wurtzite lithium fluoride, (10-10) facet
functional: r²SCAN
surface energy: 0.6 J/m²
measured: LiF (Fm-3m): surface energy = 0.34 J/m² (experimental)

Fe3O4 (space group Cmcm)
functional: r2SCAN+U
magnetic moment: 0.0 μB per atom
measured: Fe3O4 (inverse spinel, Fd-3m): saturation moment per atom = 0.57 μB (0 K, rounded value)

orthorhombic Ga3Se4 (space group Pnma, No. 62)
functional: r2SCAN+rVV10
density: 4.88 g/cm³
energy above competing phases: 19 meV/atom
cohesive energy: 3.51 eV/atom

CNCl (space group Pmmn)
functional: r2SCAN+rVV10
theoretical band gap: 6.1 eV

orthorhombic CuAuGeSe3 (space group Pca2_1, No. 29)
functional: r2SCAN+rVV10
magnetic moment: 0.0 μB per atom

trigonal NiCo3S4 (space group P-3m1, No. 164)
functional: r2SCAN+rVV10
volume: 14 Å³ per atom

tetragonal Y4FeAs4O (space group I4mm, No. 107)
functional: r2SCAN+rVV10
largest atomic moment: 2.86 μB
magnetisation: 0.00 T
size of the spin polarisation at Fermi level: 0.00 %
lead of parallel spins over the best other order: -301 meV per magnetic atom

MgZnFe4O8 (space group R3m)
functional: r2SCAN+U
magnetic moment: 0.7 μB per atom
measured: Mg0.5Zn0.5Fe2O4 (alloy, Fd-3m): saturation moment per atom = 0.7 μB